{"compound": "Ir(EtCp)(chd) adsorbed on Ir(211) precovered with 7.7 O per nm²", "system": "1.82 nm² cell, chd: 1,3-cyclohexadiene", "method": "rev-vdW-DF2", "remark": "an adsorbate's ring lies on the surface, and has nearly left its metal", "shortest Ir-Ir bond length at the adsorbate/surface interface [Å]": 2.69, "shortest H–Ir bond length between adsorbate and surface [Å]": 1.86, "d_C–H of the adsorbed species [Å]": 1.20}